Simulation summary

With WC, we obtain for Ir at the Rh position in indium rhodium fluoride InRhF6 (R-3, No. 148) (1/4 substitution) (remark: doubtful: it includes the strain energy of another functional's geometry) a substitution energy of 0.80 eV.
With HISS, we obtain for ZrTa3V8 intermetallic (P3m1, No. 156) a density of states within about 0.4 eV of the Fermi level of 0.955 states/eV per atom.
Calculations on the (110) face of titanium iridium oxide Ti3IrO (Cmcm, No. 63) (8.6 Å thick layer) with HSE06 (remark: doubtful: the cells may differ in a second way, such as a distortion that only some of them made, so their differences needn't come from the stated change) yield a work function of 3.02 eV.
With PBEsol, we obtain for a neutral Pt-site vacancy in platinum tin sulfide PtSnS (Pca21, No. 29) (24-atom cell, chemical potentials of the pure elements) a formation energy of 2.81 eV.
With HSE06, we obtain for La4CoBi2 (Cmmm) an elastic Debye temperature of 156.3 K.
Calculations on a (10-11) thin film of sodium lithium lead antimonide Na2Li2PbSb2 (roughly 8 angstroms thick, using the ordered phase's crystallographic axes, outermost lithium atoms replaced by indium) with r2SCAN yield an electron affinity of 3.69 eV.
Calculations on a (101) thin film of Zr3Fe2Au intermetallic (film thickness ~9 Å, plane indexed on the ordered lattice) with HSE06 yield a density of states within about 0.2 eV of the Fermi level of 0.639 states/eV per atom.
With HSEsol, we obtain for Ta at the Sc position in scandium bismuth selenide Sc2BiSe (R-3m, No. 166) (1/14 substitution) a density of states within about 0.4 eV of the Fermi level of 0.314 states/eV per atom.
Calculations on the (010) face of Ga2Al3As4Sb (Imm2, No. 44) (8.2 Å thick layer) with HISS yield a calculated band gap of 1.62 eV.
With r²SCAN+rVV10, we obtain for a neutral Ta vacancy in TaNbRu4Co2 (P4/mmm) (32-atom cell) a density of states within about 0.4 eV of the Fermi level of 1.166 states/eV per atom.
Calculations on BaSI (C2/m, No. 12) with HSEsol+SOC yield a calculated band gap of 2.48 eV.
Calculations on the hafnium cobalt silicide Hf3Co4Si4 (Immm, No. 71) with OFR2 (remark: doubtful: it includes the strain energy of another functional's geometry) yield a formation energy of -0.80 eV/atom.
With r²SCAN+D3(BJ), we obtain for a sheet of W2S3Te (C2/m) (1 layer) (remark: doubtful) an ionization energy of 6.00 eV.
Calculations on a neutral Hg vacancy in MgCd2HgS4 (Pm) (32-atom cell, from the pure elements) with MACE-MPA-0 (machine-learned potential) yield a formation energy of 1.84 eV.
With PBEsol, we obtain for Pd substituting for Ir (site 2 of 3) in Sc3Ir2Ni (P-3m1) (1 in 12) a substitution energy of 0.13 eV.
Calculations on MgPtAu6 (C2/m) with GAM yield a density of states within about 0.4 eV of the Fermi level of 0.341 states/eV per atom.
Calculations on the (101) face of Zr2Ir intermetallic (I4/mcm, No. 140) (10.6 Å thick layer) with r2SCAN yield a mean distance to the nearest neighbour of 2.691 Å, a distance between the film's outermost nuclei of 9.140 Å and a shortest distance between two atoms of 2.638 Å.
With r2SCAN, we obtain for Zn substituting for Al (site 1 of 2) in RbAlS2 (C2) (25% Zn) a net spin moment of the cell of 1 μB and a largest spin moment on one atom of 0.123 μB.
Calculations on the (010) face of Ba2HgAsSb (P21/m, No. 11) (4.7 Å thick layer) with PBEsol yield a surface energy of 0.57 J/m2.
With r²SCAN+D3(BJ)-ATM, we obtain for LaZnIn intermetallic (P31m, No. 157) a density of states within about 0.4 eV of the Fermi level of 0.615 states/eV per atom.
With r2SCAN, we obtain for Ga7P6As (R3) a calculated widest gap near the Fermi level of 1.875 eV and a calculated gap between filled and empty levels of 1.875 eV.
Calculations on Cd3Zn3S2Se4 (Cm, No. 8) with r2SCAN yield a lattice constant a of 15.22 Å, a lattice constant b of 4.097 Å and a lattice constant c of 9.800 Å.
With r2SCAN, we obtain for a neutral In-site vacancy (site 2 of 2) in yttrium scandium indium nitride YSc4In3N8 (P2/m, No. 10) (32 atoms/cell) (remark: doubtful: the moment doesn't fit the electron count, so bands are partly filled on this k-mesh) a net spin moment of the cell of 2.202 μB and a largest spin moment on one atom of 0.323 μB.
Calculations on Mn at the Fe position in CaFeSbO5 (C2/c, No. 15) (1/4 substitution) with r2SCAN yield a substitution energy of -0.41 eV.